Simulation summary

With DFT-LDA, we obtain for a film, in (110) orientation, of Ru2Rh2NiAl5 (thickness ≈ 8 Å, Pt substituted for the outermost Ru) a work function of 4.96 eV.
With GGA-PBEsol, we obtain for a (100)-oriented Au5Ag2Cu surface (I4/mmm, No. 139) (thickness t = 8.0 Å) a work function of 4.84 eV.
Calculations on a (010)-oriented LaYIrGa surface (Amm2, No. 38) (thickness t = 10.4 Å) with BEEF-vdW yield a work function of 3.17 eV.
With GGA-PBEsol, we obtain for a (001)-oriented MoCoNi2 surface (Cmcm, No. 63) (thickness t = 6.2 Å) a work function of 5.16 eV.
Calculations on a (110) film of CoFe (about 8 Å thick) with GGA-PBEsol yield a work function of 4.98 eV.
Calculations on a (11-20)-oriented CeGa2 surface (P6/mmm, No. 191) (thickness t = 4.2 Å) with r²SCAN yield a work function of 3.66 eV.
With r2SCAN+SOC, we obtain for a (101)-oriented Cu2SiSe4 surface (I-42m, No. 121) (thickness t = 4.7 Å) a work function of 5.83 eV.
Calculations on a (110)-oriented surface of cobalt monoboride (CoB) (I41/amd, No. 141) (thickness t = 5.2 Å) with r²SCAN yield a work function of 5.31 eV.
Calculations on a (100)-oriented La2Sc2Bi2P surface (I4/mmm, No. 139) (thickness t = 9.7 Å) with GGA-PBEsol yield a work function of 3.29 eV.
Calculations on a (100)-oriented HfNi2Si2 surface (P4/nmm, No. 129) (thickness t = 5.5 Å) with vdW-DF2 yield a work function of 4.85 eV.
Calculations on a (0001)-oriented Fe7Ni2 surface (P-3m1, No. 164) (thickness t = 21.9 Å) with GGA-PBEsol yield a work function of 4.07 eV.
With GGA-PBEsol, we obtain for a (100)-oriented SrTiNiAs2 surface (I-4m2, No. 119) (thickness t = 7.9 Å) a work function of 3.39 eV.
Calculations on a (100)-oriented CaMnSb2 surface (P4/nmm, No. 129) (thickness t = 6.4 Å) with GGA-PBEsol (remark: not the ground state) yield a work function of 3.81 eV.
With HSE, we obtain for the (010) surface of Ca3Ga2Ge4 (C2/m) (8.2 Å film) (remark: doubtful: the cells may differ in a second way, such as a distortion that only some of them made, so their differences needn't come from the stated change) a work function of 3.49 eV.
With r²SCAN, we obtain for a (100)-oriented IrBiSb surface (P21/c, No. 14) (thickness t = 6.1 Å) a work function of 4.36 eV.
With HSE03, we obtain for a (110)-oriented MnRh5In4 surface (P4/mmm, No. 123) (thickness t = 4.5 Å) (remark: doubtful) a work function of 4.41 eV.